{"formula": "CdZnTe2", "sg": "P3m1", "case": "interstitial H atom, at the chemical potential limit most favorable to the defect", "xc": "r2SCAN+rVV10 with HSE06 band edges", "formation energy with Fermi level at valence band top (charge +1) [eV]": 1.24, "formation energy with Fermi level at valence band top (charge 0) [eV]": 2.39, "formation energy with Fermi level at valence band top (charge -1) [eV]": 2.98}
{"formula": "InAs (indium(III) arsenide)", "case": "Re at the In position, at the chemical potential limit most favorable to the defect", "xc": "r2SCAN+rVV10 with HSE06 band edges", "formation energy with Fermi level at valence band top (charge +3) [eV]": 2.73, "formation energy with Fermi level at valence band top (charge +2) [eV]": 2.06, "formation energy with Fermi level at valence band top (charge +1) [eV]": 2.19, "formation energy with Fermi level at valence band top (charge 0) [eV]": 2.57, "formation energy with Fermi level at valence band top (charge -1) [eV]": 3.63}